{"compound": "VCoNi", "space_group": "Cmcm", "method": "r2SCAN", "ε_2^inter(0.5 eV)": 42, "ε_2^inter(0.75 eV)": 62, "ε_2^inter(1 eV)": 50, "ε_2^inter(1.25 eV)": 36, "ε_2^inter(1.5 eV)": 44, "ε_2^inter(2 eV)": 46}
{"compound": "Hf4AuSi4", "space_group": "C2/m", "method": "r2SCAN", "ε_2^inter(3 eV)": 15, "ε_2^inter(5 eV)": 12}
{"compound": "CuZn4", "space_group": "Cm", "method": "r2SCAN", "ε_2^inter(3 eV)": 15, "ε_2^inter(5 eV)": 3.8}
{"compound": "Ba2Mg6AgGa", "space_group": "R-3m", "method": "r2SCAN", "ε_2^inter(0.5 eV)": 41, "ε_2^inter(0.75 eV)": 39, "ε_2^inter(1 eV)": 41, "ε_2^inter(1.25 eV)": 35, "ε_2^inter(1.5 eV)": 30, "ε_2^inter(2 eV)": 22}
{"compound": "Sc3FeC4", "space_group": "Immm", "method": "r2SCAN", "ε_2^inter(0.5 eV)": 29, "ε_2^inter(0.75 eV)": 22, "ε_2^inter(1 eV)": 20, "ε_2^inter(1.25 eV)": 21, "ε_2^inter(1.5 eV)": 15, "ε_2^inter(2 eV)": 16}
{"compound": "W2Mo5", "space_group": "R-3m", "method": "r2SCAN", "ε_2^inter(0.5 eV)": 23, "ε_2^inter(0.75 eV)": 23, "ε_2^inter(1 eV)": 21, "ε_2^inter(1.25 eV)": 19, "ε_2^inter(1.5 eV)": 21, "ε_2^inter(2 eV)": 29}
{"compound": "PtAuInTe3", "space_group": "Cmcm", "method": "r²SCAN+rVV10", "ε_2^inter(0.5 eV)": 64, "ε_2^inter(0.75 eV)": 61, "ε_2^inter(1 eV)": 41, "ε_2^inter(1.25 eV)": 35, "ε_2^inter(1.5 eV)": 33, "ε_2^inter(2 eV)": 20}
{"compound": "Y5IrPd4", "space_group": "P4/mmm", "method": "r2SCAN", "ε_2^inter(0.5 eV)": 30, "ε_2^inter(0.75 eV)": 10, "ε_2^inter(1 eV)": 9.4, "ε_2^inter(1.25 eV)": 14, "ε_2^inter(1.5 eV)": 13, "ε_2^inter(2 eV)": 8.5}